Crystal  Space group  Functional  Result
GaBrI2  C2/m  HSE06+D3  computed direct gap E_g,dir 3.723 eV
Cd5HgSe6  P3m1, no. 156  SOGGA11-X  computed direct gap E_g,dir 2.720 eV
Ga4GeSb2Se  I-42m  hybrid DFT (HSE06)  computed direct gap E_g,dir 0.617 eV; harmonic mean of the directional hole effective masses 0.100 m_e
MgZnS2  R3m  hybrid DFT (HSE06)  computed direct gap E_g,dir 3.659 eV